Compound  Space group  System  Method  Lattice strain Δd/d0 of the (001) planes [%]
LaNbO4  I41/a  +1.5% biaxial strain in the (001) plane  PBEsol  -1.271
tetragonal chromium nitride CrN  I4/mmm, #139  -2.4% (001) biaxial strain  LDA  0.834
CuAu-type GaInAs₂  -  -0.5% (001) biaxial strain  PBEsol  0.492
tetragonal cobalt palladium silicide Co₂Pd₃Si₁₀  I4/mmm, #139  -0.8% (001) biaxial strain  PBEsol  1.208
tetragonal Ti-Cu-Al compound Ti₇Cu₃Al₄  P4mm, #99  -1% (001) biaxial strain  PBE  1.159
β-MoGe2  I4/mmm  -0.5% biaxial strain in the (001) plane  PBE  0.244
tetragonal hafnium platinum nickel germanide Hf₂PtNiGe₂  P-4m2, #115  +2% (001) biaxial strain  PBE  -1.889
Fe5Co3Pt2  P4/mmm  -1% biaxial strain in the (001) plane  PBEsol  1.393
tetragonal hafnium zirconium nitride HfZrN₂  P4/mmm, #123  +2.4% (001) biaxial strain  PBEsol  -0.974
tetragonal Ba-Zn-Sn compound BaZn₂Sn₂  P4/nmm, #129  +1% (001) biaxial strain  PBEsol  -0.923
tetragonal Cd2 S1 Se1  P4/mmm, #123  -1% (001) biaxial strain  PBEsol  0.735
tetragonal barium strontium zirconium oxide BaSrZr₂O₆  P4/mmm, #123  +1% (001) biaxial strain  r2SCAN  -0.476
L10 NiFe  P4/mmm, #123  -0.5% (001) biaxial strain  PBE  0.482
tetragonal Mn-Ru-Pt-Ni compound MnRuPt₃Ni₃  P4mm, #99  +3% (001) biaxial strain  PBE  -3.781
tetragonal barium strontium hafnium oxide BaSrHf₂O₆  P4/mmm, #123  +0.75% (001) biaxial strain  PBEsol  -0.325
tetragonal Mg2 O1 S1  P4/mmm, #123  +1% (001) biaxial strain  PBEsol  -0.506